Simulation summary

With r²SCAN, we obtain for an O atom (bonded to 2 In and 1 Ga; 3.68 Å from the defect) at interstitial H (charge +1; as a hydroxyl; nearest metals In at 2.4 Å, In at 2.4 Å, In at 2.8 Å, In at 2.9 Å and In at 2.9 Å) in In-Ga-O in the amorphous phase (In:Ga at. ratio 3:1) (remark: such values missed their lab check; a learned potential made the glass) a nuclear quadrupole coupling constant C_Q of ¹⁷O of 5.47 MHz and an asymmetry parameter of the nuclear quadrupole interaction of 0.61.
With r²SCAN, we obtain for an O atom (bonded to 1 Ga and 2 Zn; 2.94 Å from the defect) at interstitial H (charge -1; as H on metal; nearest metals Zn at 1.7 Å, Ga at 1.7 Å, Ga at 2.7 Å, Zn at 2.8 Å and Zn at 3.1 Å) in amorphous Ga-Zn oxide (Ga:Zn = 1:2) (remark: such values missed their lab check; a learned potential made the glass; usually not the lowest form at this charge) a nuclear quadrupole coupling constant C_Q of ¹⁷O of 4.13 MHz and an asymmetry parameter of the nuclear quadrupole interaction of 0.45.
With r²SCAN, we obtain for an O atom (bonded to 2 Ga and 1 Zn; 2.88 Å from the defect) at an O vacancy with one H 2.5 Å away (charge +1; as H on metal; the missing O was bonded to 3 Ga; the metals nearest to the vacant site are Ga at 1.8 Å, Ga at 2.2 Å, Ga at 2.3 Å, Zn at 2.8 Å and Ga at 3.1 Å) in amorphous oxide with a metal composition of In:Ga:Zn = 1:4:1 (remark: such values missed their lab check; a learned potential made the glass) a nuclear quadrupole coupling constant C_Q of ¹⁷O of 5.58 MHz and an asymmetry parameter of the nuclear quadrupole interaction of 0.18.
Calculations on an O atom (bonded to 1 Ga and 2 Zn; 2.75 Å from the defect) at an O vacancy holding one H (charge -1; as H on metal; the missing O was bonded to 4 Zn; nearest metals Zn at 1.6 Å, Zn at 1.8 Å, Zn at 2.1 Å, Zn at 2.3 Å and Zn at 3.1 Å) in Ga-Zn-O in the amorphous phase (Ga:Zn at. ratio 1:5) with LAK on r2SCAN geometries (remark: such values missed their lab check; a learned potential made the glass; it may ionize in a larger cell; metals trap two of the electrons, and in HSE06 such forms are almost never as stable as charge +1; the sign means little, as η is near 1) yield a nuclear quadrupole coupling constant C_Q of ¹⁷O of 3.12 MHz.
Calculations on an O atom (neighbours In at 2.04 Å (which has 6 O), In at 2.07 Å (5 O), In at 2.12 Å (6 O); 2.58 Å from the defect) at an O vacancy (charge 0; the missing O was bonded to 3 In and 1 Ga; nearest metals Ga at 1.6 Å, In at 2.0 Å, In at 2.6 Å, In at 2.6 Å and In at 3.6 Å) in amorphous oxide with a metal composition of In:Ga:Zn = 3:2:1 with LAK on r2SCAN geometries (remark: such values missed their lab check; a learned potential made the glass) yield a nuclear quadrupole coupling constant C_Q of ¹⁷O of 4.62 MHz and an asymmetry parameter of the nuclear quadrupole interaction of 0.12.
Calculations on an O atom (bonded to 4 In; 3.68 Å from the defect) at an O vacancy (charge 0; the missing O was bonded to 3 In; nearest metals In at 1.6 Å, In at 2.0 Å, In at 2.4 Å, Zn at 3.1 Å and In at 3.5 Å) in In-Zn-O in the amorphous phase (In:Zn at. ratio 2:1) with HSE06 on r2SCAN geometries (remark: such values missed their lab check; a learned potential made the glass) yield a nuclear quadrupole coupling constant C_Q of ¹⁷O of -1.38 MHz.
Calculations on an O atom (bonded to 1 In and 2 Ga; 3.46 Å from the defect) at interstitial H (charge +1; as a hydroxyl; nearest metals Zn at 2.3 Å, Zn at 2.5 Å, Ga at 2.7 Å, Ga at 3.0 Å and In at 3.0 Å) in InGaZnO₄ (amorphous, quench rate = 270 K/ps) with r²SCAN (remark: such values missed their lab check; a learned potential made the glass) yield a nuclear quadrupole coupling constant C_Q of ¹⁷O of 4.98 MHz and an asymmetry parameter of the nuclear quadrupole interaction of 0.25.
With r²SCAN, we obtain for an O atom (bonded to 4 In; 3.78 Å from the defect) at an O vacancy holding one H (charge -1; as H on metal; the missing O was bonded to 3 In; nearest metals In at 1.8 Å, In at 2.2 Å, In at 2.2 Å, In at 2.9 Å and In at 3.6 Å) in amorphous oxide with a metal composition of In:Ga:Zn = 10:1:1 (remark: such values missed their lab check; a learned potential made the glass; it may ionize in a larger cell; metals trap two of the electrons, and in HSE06 such forms are almost never as stable as charge +1) a nuclear quadrupole coupling constant C_Q of ¹⁷O of 2.25 MHz and an asymmetry parameter of the nuclear quadrupole interaction of 0.59.
With r²SCAN, we obtain for an O atom (bonded to 4 In at 2.09 to 2.37 Å) in amorphous In2O3 (defect-free, quenched sample 7) (remark: such values missed their lab check; a learned potential made the glass) a nuclear quadrupole coupling constant C_Q of ¹⁷O of -1.29 MHz and an asymmetry parameter of the nuclear quadrupole interaction of 0.44.
Calculations on an O atom (bonded to 1 In and 2 Ga; 3.23 Å from the defect) at an O vacancy holding two H (charge 0; as two H on metals; the missing O was bonded to 3 Ga; nearest metals Ga at 1.9 Å, Ga at 1.9 Å, Ga at 2.1 Å, Ga at 3.1 Å and Ga at 3.6 Å) in In-Ga-O in the amorphous phase (In:Ga at. ratio 1:5) with r²SCAN (remark: such values missed their lab check; a learned potential made the glass) yield a nuclear quadrupole coupling constant C_Q of ¹⁷O of 4.99 MHz and an asymmetry parameter of the nuclear quadrupole interaction of 0.60.
With HSE06 on r2SCAN geometries, we obtain for an O atom (bonded to 1 In and 3 Zn; 2.92 Å from the defect) at an O vacancy with one H 2.6 Å away (charge -1; as H on metal; the missing O was bonded to 2 In and 2 Zn; the metals nearest to the vacant site are In at 1.6 Å, In at 1.9 Å, Zn at 2.6 Å, Zn at 2.7 Å and Zn at 2.9 Å) in amorphous oxide with a metal composition of In:Ga:Zn = 5:1:6 (remark: such values missed their lab check; a learned potential made the glass; it may ionize in a larger cell; metals trap two of the electrons, and in HSE06 such forms are almost never as stable as charge +1) a nuclear quadrupole coupling constant C_Q of ¹⁷O of -2.00 MHz.
With r²SCAN, we obtain for an O atom (bonded to 2 In and 2 Zn at 1.97 to 2.29 Å) in amorphous oxide with a metal composition of In:Ga:Zn = 1:1:2 (defect-free, quenched sample 8) (remark: such values missed their lab check; a learned potential made the glass; the sign means little, as η is near 1) a nuclear quadrupole coupling constant C_Q of ¹⁷O of 1.49 MHz and an asymmetry parameter of the nuclear quadrupole interaction of 0.99.